We ran r2SCAN meta-GGA on BaMg2BiSb in P3m1 and found that its net magnetic moment μ is 0.00 μB per atom.

When orthorhombic gallium antimonate in Cmmm is calculated with HSE06 hybrid DFT, the net magnetic moment μ is 0.00 μB per atom.

When cubic Th3PoO8 in Pm-3m is calculated with HSE06 hybrid DFT, the net magnetic moment μ is 0.00 μB per atom.

We ran r2SCAN meta-GGA on Tm11S14 in C2/m (remark: 4f moments left out) and found that its net magnetic moment μ is 0.00 μB per atom.

When rhombohedral Ba2PbSbO6 in R-3 is calculated with r2SCAN meta-GGA, the net magnetic moment μ is 0.00 μB per atom.

We ran r2SCAN meta-GGA on tetragonal YNi4Zn8 in I4/mmm and found that its net magnetic moment μ is 0.00 μB per atom.

When hexagonal YAl3C3 in P63/mmc is calculated with HSE06 hybrid DFT, the net magnetic moment μ is 0.00 μB per atom.

When rhombohedral TbZrSe2 in R-3m is calculated with r2SCAN meta-GGA (remark: 4f moments left out), the net magnetic moment μ is 0.00 μB per atom.

We ran r2SCAN meta-GGA on orthorhombic Rb3K3NaMg7H8F13 in Pmm2 and found that its net magnetic moment μ is 0.00 μB per atom.

When Zn5Ga12O2N14 in Imm2 is calculated with HSEsol, the net magnetic moment μ is 0.00 μB per atom.

We ran r2SCAN meta-GGA on trigonal LiSc7B8O4 in P-3m1 and found that its net magnetic moment μ is 0.00 μB per atom.

When tetragonal MgNiO2 in P42/mmc is calculated with r2SCAN+U, the net magnetic moment μ is 0.00 μB per atom.